r²SCAN shifted to the HSE06 gap predicts that O₉Ru₂Sr₄ (#150) has a refractive index at long wavelengths of 2.16, an electronic permittivity of 4.66, a refractive index at 589 nm of 2.30, a birefringence at long wavelengths of 0.046, a birefringence at 589 nm of 0.041 and a Abbe number of 7.2. r²SCAN+rVV10 shifted to the HSE06 gap predicts that BiCsNa₂ (#164) has a refractive index at long wavelengths of 2.95, an electronic permittivity of 8.73, a refractive index at 589 nm of 3.24, a birefringence at long wavelengths of 0.105, a birefringence at 589 nm of 0.486 and an onset of direct absorption at 1 per μm of 0.65 eV. r²SCAN+rVV10 shifted to the HSE06 gap predicts that FrNa₂S₄Sb (#121) has a refractive index at long wavelengths of 1.99, an electronic permittivity of 3.97, a refractive index at 589 nm of 2.07, a birefringence at long wavelengths of 0.021, a birefringence at 589 nm of 0.023 and a Abbe number of 16. r²SCAN shifted to the HSE06 gap predicts that AcAtBi₂O₄ (#123) has a refractive index at long wavelengths of 2.57, an electronic permittivity of 6.62, a refractive index at 589 nm of 2.71, a birefringence at long wavelengths of 0.260, a birefringence at 589 nm of 0.192 and an onset of direct absorption at 1 per μm of 1.60 eV. r²SCAN+rVV10 shifted to the HSE06 gap predicts that AgGa₄S₇ (#31) has a refractive index at long wavelengths of 4.12, an electronic permittivity of 17.0, a birefringence at long wavelengths of 3.603, a birefringence at 589 nm of 1.524, an onset of direct absorption at 1 per μm of 0.51 eV and a calculated onset above band gap of 0.00 eV. r²SCAN shifted to the HSE06 gap gives CoPSe (#61) a refractive index at long wavelengths of 3.98, an electronic permittivity of 15.8, a refractive index at 589 nm of 5.28, a birefringence at long wavelengths of 0.030, a birefringence at 589 nm of 0.037 and an onset of direct absorption at 1 per μm of 1.91 eV. r²SCAN shifted to the HSE06 gap + SOC predicts that As₅AuCa₈ (#82) has a refractive index at long wavelengths of 3.20, an electronic permittivity of 10.2, a refractive index at 589 nm of 3.85, a birefringence at long wavelengths of 0.101, a birefringence at 589 nm of 0.040 and an onset of direct absorption at 1 per μm of 1.37 eV. r²SCAN shifted to the HSE06 gap gives F₅RuTl (#15) a refractive index at long wavelengths of 1.84, an electronic permittivity of 3.39, a refractive index at 589 nm of 1.93, a birefringence at long wavelengths of 0.102, a birefringence at 589 nm of 0.182 and an onset of direct absorption at 1 per μm of 2.42 eV. r²SCAN shifted to the HSE06 gap predicts that Ag₂F₆NaRh (#148) has a refractive index at long wavelengths of 1.68, an electronic permittivity of 2.81, a refractive index at 589 nm of 1.70, a birefringence at long wavelengths of 0.015, a birefringence at 589 nm of 0.018 and a Abbe number of 41. r²SCAN shifted to the HSE06 gap + SOC predicts that I₆Li₃Sc (#5) has a refractive index at long wavelengths of 2.09, an electronic permittivity of 4.35, a refractive index at 589 nm of 2.19, a birefringence at long wavelengths of 0.020, a birefringence at 589 nm of 0.028 and a Abbe number of 13. r²SCAN+rVV10 shifted to the HSE06 gap gives KSSbSe (#2) a refractive index at long wavelengths of 2.54, an electronic permittivity of 6.43, a refractive index at 589 nm of 2.96, a birefringence at long wavelengths of 0.648, a birefringence at 589 nm of 1.048 and an onset of direct absorption at 1 per μm of 2.11 eV. r²SCAN shifted to the HSE06 gap predicts that BaIr4In2Ge4 (I-42m) has a refractive index at long wavelengths of 4.42, an electronic permittivity of 19.5, a refractive index at 589 nm of 4.81, a birefringence at long wavelengths of 0.410, a birefringence at 589 nm of 0.168 and an onset of direct absorption at 1 per μm of 0.91 eV.